Calculated properties

rev-vdW-DF2 gives Mg2In2S3Te2 (space group P-3m1, No. 164) a lowest zone-centre optic mode frequency (negative when imaginary) of 20.03 cm⁻¹.